RPBE//rev-vdW-DF2 predicts that the reaction Co(CH2CHCH2)(CO)3(g) → Co(s) + C2H4(g) + 1/2 C2H2(g) + 3 CO(g) (remark: this method missed its lab check, putting depositions too far uphill) has an electronic reaction energy of 3.23 eV, a reaction free energy with each gas at 1 bar (200 °C) of 0.53 eV, a reaction free energy with each gas at 1 bar (300 °C) of 0.02 eV and a reaction free energy with each gas at 1 bar (400 °C) of -0.48 eV.